Computed values

HSE predicts that rhombohedral MgHfO₃ [R3̄, no. 148] has a volume per atom of 11.4 A^3/atom.
LDA gives tetragonal NpOs₂Si₂(100) surface [I4/mmm, no. 139] (d_slab = 4.1 Å) a density of states N(E) averaged over approximately EF ± 0.2 eV of 1.904 states/eV per atom, an electron spin polarization in an energy window around EF of 70.75 % and a largest local spin magnetic moment μ_spin of 2.536 μB.
r²SCAN predicts that the (100) surface of SrRhNiGa2 [I-4m2] (6.2 Å film) has a density of states N(E) averaged over approximately EF ± 0.2 eV of 0.524 states/eV per atom.
r2SCAN+D4 gives Sr4BiBr5 [C2/m] a ΔHf of -2.22 eV per atom.
rMS-RPBEl predicts that a sheet of ZrWMoS6 [Cm] (1 layer) has a calculated minimum vertical band gap of 0.600 eV.
HSE12 gives AuHS [Aem2] a calculated band gap of 3.26 eV.
BEEF-vdW gives tetragonal Y₄InSe₃ [I4/mmm, no. 139] a density of states N(E) averaged over approximately EF ± 0.2 eV of 0.293 states/eV per atom.
r²SCAN gives selenium on the tellurium site (10-fold site) in tetragonal Tl₅Te₃ [I4/mcm, no. 140] (sublattice concentration 1/12) a cell length a of 9.067 angstrom, a length of lattice vector c of 12.68 angstrom, a doped-site bond distance d_avg, averaged over the 10 nearest neighbours of 3.489 angstrom and a relative change in volume per atom of -1.153 %.
MACE-MPA-0 (machine-learned potential) predicts that neutral helium in an interstitial position in double perovskite Ba₂LuSbO₆ (40-atom supercell, referenced to the pure elements) has a formation energy E_f of 0.65 eV.
r2SCAN+D4+SOC gives the (010) surface of CaBiO2Cl [P21/m] (4.1 Å film) a CBM depth below vacuum of 2.98 eV.
r2SCAN-L gives cobalt on the nickel site in L12 MnNi₃ (sublattice concentration 1/24) a density of states N(E) averaged over approximately EF ± 0.4 eV of 0.912 states/eV per atom, an electron spin polarization in an energy window around EF of 6.19 %, a total spin magnetic moment of the cell of 40.72 μB and a largest local spin magnetic moment μ_spin of 3.347 μB.
HISS gives a neutral strontium monovacancy in tetragonal Sr₂FeAlO₆ [P4/mmm, no. 123] (cell size N_atoms = 40) (remark: doubtful) a total spin magnetic moment of the cell of 16.44 μB.
PET-OMat-S (machine-learned potential) gives hexagonal Mg₃YZn₃(0001) surface [P6₃/m, no. 176] (d_slab = 9.1 Å) a surface energy per unit area of 0.76 J m⁻².
r²SCAN gives the (100) surface of PdAu [Pmma] (4.7 Å film) a density of states N(E) averaged over approximately EF ± 0.2 eV of 0.835 states/eV per atom.
LDA predicts that monoclinic Ti₄N₄SO [Cm, no. 8] (remark: doubtful: it includes the strain energy of another functional's geometry) has a mixing energy relative to Ti₂N₂O and Ti₂N₂S in the Cmc21 structure of 2.501 meV atom⁻¹.
SevenNet-0 (machine-learned potential) predicts that Ca2PdPt5Al4 [Cmmm] has an isotropic aggregate VS of 2.031 km s⁻¹ and a ΘD (elastic) of 259.5 K.
GGA-PBEsol gives a neutral Sr vacancy (site 4 of 4) in Sr7In3O2 [P2/m] (24-atom cell) a density of states N(E) averaged over approximately EF ± 0.4 eV of 0.532 states/eV per atom.
optB88-vdW gives a neutral In-on-Ca antisite in Ca2Au3InAl4 [P-4m2] (30-atom cell) a density of states N(E) averaged over approximately EF ± 0.4 eV of 0.414 states/eV per atom.
r²SCAN gives a neutral sulfur monovacancy (next to 2 Sn and 1 Ti) in rhombohedral TiSn₃S₈ [R3̄m, no. 166] (cell size N_atoms = 24) a mean outward relaxation of the nearest neighbours around the defect of 0.158 angstrom and a maximum host-atom displacement of 0.500 angstrom.
r2SCAN+rVV10 predicts that In substituting for Hf in Co2HfSi2 [I4/mmm] (20% In) has a density of states N(E) averaged over approximately EF ± 0.4 eV of 0.486 states/eV per atom.
HSE predicts that trigonal MgAcReO₆(112̄0) surface [P312, no. 149] (d_slab = 5.2 Å) has a calculated minimum vertical band gap of 2.854 eV.
LDA gives a neutral rubidium interstitial in cubic Rb₂VBr₆ [Fm3̄m, no. 225] (36-atom supercell, referenced to the pure elements) a formation energy E_f of -1.30 eV.
PET-MAD-S 1.6 (machine-learned potential) gives a neutral tungsten monovacancy in tetragonal TaW₂Mo₅ [I4/mmm, no. 139] (32-atom supercell, referenced to the pure elements) a formation energy E_f of 3.38 eV.
r²SCAN gives tetragonal ScNiAlN(100) surface [P4/nmm, no. 129] (d_slab = 8.3 Å) a density of states N(E) averaged over approximately EF ± 0.2 eV of 0.503 states/eV per atom.